Computed values

We ran r2SCAN+rVV10 on lone lead atom on a free-standing one-layer 1H-WS2 membrane with a small pore of two neighbouring missing S columns (where it lands) and found that its nearest-neighbour Pb–S distance is 2.94 Å.